Simulation summary

bare θ-TaN(0001), ending in Ta, etch step CHF3(g) → CF (on 3 Ta) + F (on 1 Ta) + F (on 3 Ta) + H (on 1 Ta), where that H hasn't left its own atom, but only leans on the surface (CHF3 breaking its C-F bond), 0.89 nm² cell by r2SCAN+rVV10 (remark: its electronic state is in doubt; the surface is metastable, as it has a lower form) -> ZPVE correction to the adsorption energy before reaction 0.01 eV, zero-point correction to ΔE_r, infinitely separated reactants to product -0.14 eV
bare Cu2O(111), reaction WF6 → WF5* + F* (dissociative adsorption), periodic cell with a 1.24 nm² cross section by r2SCAN+rVV10 (remark: includes a rearrangement of the surface; other bonds change too) -> ZPE contribution to the adsorption energy of the intact reactant 0.01 eV
a-Al2O3 surface, F surface density 7.2 nm⁻², ligand transfer F* + CCl4 → Cl* + CFCl3, which hands Cl to a top Al atom (originally bonded to 2 O and 2 F), lateral cell area of 1.11 nm² by r2SCAN+rVV10 (remark: one patch of a glass that a learned potential made; the surface is metastable, as it has a lower form) -> ZPVE correction to the adsorption energy before reaction 0.02 eV, ΔZPE of reaction (separated reactants → separated products) 0.02 eV
mono-Cl-terminated Si(111), one Cl per top-layer Si, etch step Br2(g) → 2 Br (near the surface, with no covalent bond to it), with none of the surface's bonds parted (the first reaction of Br2 near the Si-Si back bond of (*Si)3SiCl), lateral cell area of 1.15 nm² by r2SCAN+rVV10 -> ZPVE correction to the adsorption energy before reaction 0.01 eV
otherwise H-covered Si(001)-2×1, with its top three layers of Ge, reaction B2H6(g) → BH3* + BH3(g) (dissociative adsorption) at the two atoms of one dimer (bare Ge and bare Ge), 2.36 nm² slab cell by r2SCAN+rVV10 -> change in zero-point energy on adsorption, before reaction 0.03 eV, ΔZPE of reaction (separated reactants → separated products) -0.21 eV
bare AlN(10-10) surface, reaction GaCl3(g) → GaCl2* + Cl* (dissociative adsorption; GaCl2 goes to the N atom and Cl to the Al atom) at two top atoms that face each other across a trough (bare Al and bare N), 1.23 nm² slab cell by r2SCAN+rVV10 -> change in zero-point energy on adsorption, before reaction 0.02 eV
α-cristobalite SiO2(101) slab with 4.9 single Si–OH groups per square nanometer of surface, reaction O-AlMe(OiPr)* + NH2 → O-AlMe(OCMe2)* + NH3 (hydrogen abstraction by a radical; following O-H* + AlMe2(OiPr) → O-AlMe(OiPr)* + CH4; the grafted Al is bonded to one O and one OH of the surface), periodic cell with a 1.63 nm² cross section by r2SCAN+rVV10 (remark: no other adsorption site was searched) -> ZPE contribution to the adsorption energy of the intact reactant 0.12 eV